First-principles data

wurtzite magnesium telluride, I_Te defect, growth conditions giving the lowest defect formation energy
functional: r2SCAN+rVV10 with HSE06 band edges
remark: further charges may be stable
defect formation energy at mid-gap: 0.17 eV

wurtzite zinc(II) oxide, N_O-Cu_Zn associate
functional: r2SCAN
metastable transition level ε(+/0) measured from the VBM: 0.18 eV

sodium metathioborate (NaBS2) (R-3c, no. 167), H_i defect
functional: DD-RSH-CAM
transition level ε(+/-) measured from the VBM: 2.15 eV
transition level ε(+/-) measured down from the CBM: 2.49 eV

rhombohedral chromium(III) bromide, (01-15) slab, top layer Br, then Br
functional: r2SCAN+U+rVV10
height of occupied surface states above the valence-band maximum (VBM): 0.26 eV
E_CBM − E_SS (lowest unoccupied surface state): 0.42 eV
directionally averaged tensile surface stress: 0.0 N/m

zirconium orthosilicate (ZrSiO4) (I4_1/amd, no. 141), N_O-F_O associate
functional: r2SCAN
remark: F_O–N_O(+5) may not be converged; the host may rearrange around F_O–N_O(+5)
metastable transition level ε(5+/4+) measured from the VBM: 0.28 eV

ZrFe6P4 (P-6m2, no. 187), (0001) slab, top layer ZrFe3P, then Fe3P3
functional: r2SCAN
E_vac − E_F: 4.28 eV

CaAl2Si2-type BaCd2As2 (P-3m1, no. 164), Cd_As defect
functional: r2SCAN+rVV10 with HSE06 band edges
remark: further charges may be stable
free-to-bound emission linewidth at 300 K (electron capture in charge state +2): 0.25 eV

tetragonal lanthanum oxyfluoride, v_O defect, growth conditions giving the lowest defect formation energy
functional: r2SCAN with HSE06 band edges
remark: further charges may be stable
defect formation energy at mid-gap: -1.11 eV

Pd3Zn5 (Cmmm, no. 65), (001) slab, top layer Pd2Zn2, then PdZn3
functional: r2SCAN
E_vac − E_F: 4.47 eV

Ag4CuF5 (I4/m, no. 87), (310) slab, top layer F, then F and Ag
functional: r2SCAN
E_vac − E_F: 5.51 eV

AgCuHgSnSe4 (I-4, no. 82), (110) slab, top layer CuSnSe2, then Se
functional: r2SCAN+rVV10
E_vac − E_F: 4.73 eV

Sr3ZnAl (Cmcm, no. 63)
functional: r2SCAN+rVV10
vertical distance between the top and bottom atoms of a layer: 7.58 Å
d_interlayer (bulk): 10.99 Å
minimum interlayer atom–atom distance: 4.40 Å